{"formula": "trigonal ZrTiS₄", "sg": "P3̄m1, trigonal", "case": "neutral hydrogen interstitial, 24-atom simulation cell, with respect to the elemental phases", "xc": "vdW-DF-C09", "remark": "doubtful: it includes the strain energy of another functional's geometry", "ΔEf [eV]": 0.13}